Computed values

Compound; Space group; System; Method; Remark; Result
Zr4Ta4CuAu3; I4mm; -; EAM (force field); "doubtful: it relaxed to a cell whose proportions differ from the given one's by over 8%; without LO-TO splitting"; highest phonon wavenumber at q = 0 (without LO–TO splitting) 178 cm⁻¹
cubic Cs₂F₆MnV; Fm-3m, cubic; -; HLE16; -; net spin moment 0.2 μB per atom
Al2TeSe4; I4/m; -3% uniaxial strain along [110], other dimensions held; DFT-r2SCAN; -; "mean distance to the closest neighbouring atom 2.470 Å; minimum first-shell distance around Te 2.830 Å; maximum distance from Te to its first-shell neighbors 2.837 Å"
trigonal C₄CrSi₂Ti; P3m1, trigonal; -; MACE-MPA-0 (machine-learned potential); -; E_form 0.0 eV atom⁻¹
trigonal Hg₄S₃Se₃Zn₂; P3m1, trigonal; under biaxial strain of -0.75% in the (0001) plane; PET-OMAD-S (machine-learned potential); -; "energy difference ΔE with respect to the unstrained lattice 0.787 meV/atom; avg. in-plane stress (+ = tension) -0.684 GPa"
monoclinic CdCu₂Se₃SnTe; Cm, monoclinic; -; DFT-HSE06; -; "theoretical E_g (direct) 0.677 eV; hole effective mass (harmonic mean over directions) 0.228 mₑ"
orthorhombic AuCsSe₂Zn; Cmme, orthorhombic; -; DFT (LDA); doubtful: it includes the strain energy of another functional's geometry; E_form -0.7 eV atom⁻¹
orthorhombic HfZrO₄ (hafnium zirconate); Pmn2₁, orthorhombic; -; TM; -; cell volume per atom 10 Å^3/atom
LiAlSn2O6; R3; -; DFT-HSE06; -; theoretical bandgap 4.3 eV
tetragonal C₄Ti₄Zr; I4/m, tetragonal; -; DFT-PBEsol; -; wavenumber of the lowest-lying optical phonon at the Brillouin zone centre (negative if imaginary) 184.1 cm⁻¹
NbCuNi6; Cmmm; -; DFT-PBEsol; -; E_form -0.1 eV atom⁻¹
trigonal K₃MoNaO₈W; P3m1, trigonal; +1% axial strain along [11-20] at fixed cross-section; DFT-HSE06; doubtful: the cells may differ in a second way, such as a distortion that only some of them made, so their differences needn't come from the stated change; "mean distance to the closest neighbouring atom 2.001 Å; minimum first-shell distance around Mo 1.743 Å; maximum distance from Mo to its first-shell neighbors 1.763 Å"